DFT results

Within rev-vdW-DF2 on r²SCAN+rVV10 geometries, the reaction Si-O + H2O → Si-OH + H-O of one molecule with one Si-O bond in densified a-SiO2 (one typical bond, r = 1.63 Å, θ(Si–O–Si) = 131°, nearest neighbors of attacked Si: 4 O, of leaving O: 2 Si) (remark: barely checked against measurements; the glass is a bond-switching model; probably about 0.2 eV too low, to judge by coupled cluster on molecules; the attacked bond doesn't fully break) is found to have a ΔE‡ (relative to the separated gas molecule and glass) of 1.65 eV.

Within r²SCAN+rVV10, the reaction HfCp(NMe2)3 → C11H22HfN3* + H* (by C-H scission; HfCp(NMe2)3 = (cyclopentadienyl)tris(dimethylamido)hafnium) at a full inhibitor layer of butylamine (bound by BuNH2 → C4H10N* + ½ H2; 6.1 per nm²), less one molecule per cell, on bare W(110) (1.48 nm² cell) (remark: not checked against measurements; from a constrained structure, not a true saddle; the inhibitors move aside, over an unknown barrier) is found to have a ΔETS (vs. separated reactants) of 4.78 eV, an activation barrier relative to the adsorbed state of 5.52 eV and a ΔE‡ shift of the TS level by the inhibitor (inhibited − uninhibited, best site on each) of 7.99 eV.

Within r²SCAN+rVV10, the reaction [C4H10O3P]* + Ru(tmm)(CO)3 → [C4H10O3P]Ru(tmm)(CO)2* + CO (Ru(tmm)(CO)3 = tricarbonyl(trimethylenemethane)ruthenium) at a full inhibitor layer of butylphosphonic acid (bound by BuPO3H2 + OH* → PC4H10O3* + H2O; 5.4 per nm²) on a-Al2O3 slab with 7.2 surface OH per nm² (slab cell with a surface area of 1.11 nm²) (remark: not checked against measurements; from a constrained structure, not a true saddle; one patch of a glass that a learned potential made; the reference layer relaxed to a lower form; the slab has a lower form) is found to have a ΔETS (vs. separated reactants) of 3.19 eV and an activation barrier relative to the adsorbed state of 3.76 eV.

The reaction MoO2Cl2 → MoO2Cl2* (between the inhibitors) at a full inhibitor layer of butylamine (bound by BuNH2 → C4H10N* + ½ H2; 5.9 per nm²) on bare Mo(110) (1.54 nm² cell) was studied in optB88-vdW//r²SCAN+rVV10 (remark: not checked against measurements; the inhibitors move aside, over an unknown barrier; the top may be a constrained point on the way into the layer), where its ΔETS (vs. separated reactants) equals 1.48 eV.

The reaction O-H* + MoO2Cl2 → O-MoOCl2(OH)* at a full inhibitor layer of butylphosphonic acid (bound by BuPO3H2 + OH* → PC4H10O3* + H2O; 4.7 per nm²), less one molecule per cell, on amorphous Ta2O5 with 4.7 OH per nm² (1.27 nm² cell) was studied in HSE06-D3(BJ)//r²SCAN+rVV10 (remark: not checked against measurements; a surface atom is drawn up, over an unknown barrier; an unconfirmed saddle; one patch of a glass that a learned potential made; the reference layer relaxed to a lower form; the slab has a lower form), where its ΔETS (vs. separated reactants) equals 0.91 eV, its activation barrier relative to the adsorbed state equals 2.21 eV and its ΔE‡ shift of the TS level by the inhibitor (inhibited − uninhibited, best site on each) equals 2.66 eV.

Within optB88-vdW//r²SCAN+rVV10, the reaction N-H* + MoCp2H2 → N-MoH(C5H5)2* + H2 (MoCp2H2 = bis(cyclopentadienyl)dihydridomolybdenum) at a full inhibitor layer of acetylacetone (enol) (bound by Hacac + NH2* → C5H7O2* + NH3; 3.4 per nm²) on amorphous Si3N4 with 4.3 NH2 and 4.3 NH per nm² (1.16 nm² cell) (remark: not checked against measurements; from a constrained structure, not a true saddle; its edge-sharing tetrahedra may be unusually reactive; its electronic state is in doubt; one patch of a glass that a learned potential made; the slab has a lower form) is found to have a ΔETS (vs. separated reactants) of 5.69 eV, an activation barrier relative to the adsorbed state of 6.51 eV and a ΔE‡ shift of the TS level by the inhibitor (inhibited − uninhibited, best site on each) of 4.11 eV.

The reaction O-[C3H9Si]* + Hf(NMe2)4 → O-Hf(NMe2)3* + [C3H9Si]NMe2 (Hf(NMe2)4 = tetrakis(dimethylamido)hafnium) at a full inhibitor layer of chlorotrimethylsilane (bound by SiMe3Cl + H* → SiC3H9* + HCl; 2.5 per nm²), less one molecule per cell, on a-HfO2 slab with 6.7 surface OH per nm² (slab cell with a surface area of 1.19 nm²) was studied in HSE06-D3(BJ)//r²SCAN+rVV10 (remark: not checked against measurements; from a constrained structure, not a true saddle; one patch of a glass that a learned potential made; other bonds change too), where its ΔETS (vs. separated reactants) equals -0.18 eV and its activation barrier relative to the adsorbed state equals 1.10 eV.

The reaction [C5H14NSi]* + SiH2(NEt2)2 → NEt2* + [C5H14NSi]SiH2(NEt2)* (SiH2(NEt2)2 = bis(diethylamino)silane) at a full inhibitor layer of (dimethylamino)trimethylsilane (bound by SiMe3(NMe2) → SiC5H14N* + ½ H2; 1.9 per nm²) on pristine Ru(0001) (slab cell with a surface area of 1.57 nm²) was studied in r²SCAN+rVV10 (remark: not checked against measurements; from a constrained structure, not a true saddle), where its ΔETS (vs. separated reactants) equals 2.85 eV and its activation barrier relative to the adsorbed state equals 3.39 eV.